DFT results

Crystal; System; Theory; Remark; Isotropic hyperfine parameter a(⁶⁹Ga) [MHz]; Anisotropic part (A∥ − a_iso)/2 of the ⁶⁹Ga hyperfine interaction [MHz]
β-Ga2O3; Li–Be complex (Li_Ga–Be_Ga), charge 0, spin 1/2, on the Ga site with 4 O at a mean 1.84 Å and the Ga site with 4 O at a mean 1.84 Å, about C1 symmetry, nucleus: Ga with 6 O at 1.94 to 2.09 Å, 3.23 Å from the atom with the most spin; HSE06 hybrid DFT; the isotropic part lacks core polarization; -19.4; 0.39
wurtzite GaN; F–Ca complex (F_i–Ca_Ga), charge -1, spin 1/2, about C1 symmetry, nucleus: Ga with 4 N at 1.89 to 1.94 Å, 1.89 Å from the atom with the most spin; DD-PBE0 on HSE06 geometries; the isotropic part lacks core polarization; -118; 5.60